Y10CdAg in I4/mmm was studied in WC (remark: doubtful: it includes the strain energy of another functional's geometry), where its formation energy from the elements equals -0.08 eV per atom.